Calculations on Na on the Al site (NaAl) in wurtzite AlN (P63mc) (charge 0, spin 1, about Cs symmetry, nucleus: N with 3 Al at 1.81 to 1.82 Å and 1 Na at 2.15 Å, 3.6 Å from the atom with the most spin) with DFT-HSE06 yield an isotropic hyperfine parameter A_iso of ¹⁴N of 1.17 MHz, a dipolar hyperfine coupling T of ¹⁴N (A∥ = A_iso + 2T) of 1.50 MHz, an e²Qq/h (¹⁴N) of -0.40 MHz, an EFG asymmetry (V_xx − V_yy)/V_zz of 0.19, a spin-up minus spin-down electron count in the atom's Voronoi cell of 0.062 electrons and an atomic s spin population ρ_s (PAW sphere) of 0.002 electrons.
With DD-PBE0 on HSE06 geometries, we obtain for the C-Mg pair (CN–MgB) in hexagonal BN (at the measured lattice, charge +1, spin 1/2, about Cs symmetry, nucleus: N with 2 B at 1.44 Å and 1 Mg at 2.01 Å, with the most spin, mean of 2 alike) an isotropic hyperfine parameter A_iso of ¹⁴N of 51.6 MHz, a dipolar hyperfine coupling T of ¹⁴N (A∥ = A_iso + 2T) of 24.9 MHz, an e²Qq/h (¹⁴N) of 2.65 MHz and a spin-up minus spin-down electron count in the atom's Voronoi cell of 0.481 electrons.
Calculations on Re on the Ga site (ReGa) in wurtzite GaN (charge +3, spin 1/2, about Cs symmetry, nucleus: N with 1 Re at 1.86 Å and 3 Ga at 2.06 to 2.14 Å, 1.86 Å from the atom with the most spin) with DFT-HSE06 yield an isotropic hyperfine parameter A_iso of ¹⁴N of -1.68 MHz, a dipolar hyperfine coupling T of ¹⁴N (A∥ = A_iso + 2T) of 2.83 MHz, a spin-up minus spin-down electron count in the atom's Voronoi cell of 0.040 electrons and a p-projected spin magnetization within the atom's PAW sphere of 0.013 electrons.
With DFT-HSE06, we obtain for B on Si's site next to Mg on Si's site in beta-Si3N4 (P63/m) (charge -2, spin 1/2, about Cs symmetry, nucleus: N with 1 B at 1.60 Å and 2 Si at 1.72 to 1.73 Å, 2.52 Å from the atom with the most spin, mean of 2 alike) an isotropic hyperfine parameter A_iso of ¹⁴N of 7.49 MHz, a dipolar hyperfine coupling T of ¹⁴N (A∥ = A_iso + 2T) of 2.14 MHz, an e²Qq/h (¹⁴N) of -2.55 MHz, an EFG asymmetry (V_xx − V_yy)/V_zz of 0.34, a spin-up minus spin-down electron count in the atom's Voronoi cell of 0.036 electrons and an atomic s spin population ρ_s (PAW sphere) of 0.003 electrons.